Computed values

r2SCAN meta-GGA gives K2IrBr2Cl4 (space group I4/mmm, tetragonal) a Curie temperature of 144 K, a mean field temperature of 192 K and a Curie Weiss temperature of 192 K.